Computed values

O vacancy in amorphous In–Zn–O with a cation ratio In:Zn of 1:2, N = 156 atoms, sample 5
functional: DD-PBE0
remark: a learned potential made the glass; not checked against measurements; corrected for the glass's own relaxation
long-range migration barrier from the deepest site (charge +2): 1.56 eV

interstitial H in amorphous SnO2, 156-atom sample no. 4
functional: DD-PBE0
remark: a learned potential made the glass; the activation energy is too high, to judge by measurements on In-Ga-Zn oxides
long-range migration barrier from the deepest site (charge +1): 1.18 eV

interstitial H in amorphous In-W oxide (In:W = 14:1), mean over samples
functional: DD-PBE0
remark: a learned potential made the glass; the activation energy is too high, to judge by measurements on In-Ga-Zn oxides
long-range migration barrier from the deepest site (charge +1): 1.32 eV